HSE06 on r2SCAN+rVV10 geometries predicts that an unsupported 6-cation-layer (101) slab cleaved from ferroelectric o-ZrO2 (Pca21) (polar along c, each face carrying 3 H2O per 37 Å² cell, with 1 H⁺ fewer on the positive face and 1 more on the negative face) (remark: not checked against measurements; sensitive to the arrangement of H) has an E_vac(P+ face) − E_vac(P− face) of -0.27 eV.